transition-state theory on rev-vdW-DF2//r2SCAN+rVV10 (no better than guessing on published processes) predicts that the initial uptake of tetrakis(dimethylamido)hafnium with no inhibitor on bare NiSi(010), in the setting Pnma, whose b is the shortest axis versus amorphous HfO2 with 6.7 OH per nm² (precursor pressure at the surface 10 Pa) (remark: this method missed its lab check on sticking probabilities; first steps on ideal surfaces, not a film's selectivity; one patch of a glass that a learned potential made; the slab has a lower form; this approach missed its lab check on selectivity; uptake on NiSi(010) may be too high) has a lg of the uptake rate on NiSi(010) relative to that on HfO2, at 150 °C of 0.0, a lg of the uptake rate on NiSi(010) relative to that on HfO2, at 250 °C of 0.0 and a lg of the uptake rate on NiSi(010) relative to that on HfO2, at 350 °C of 0.2.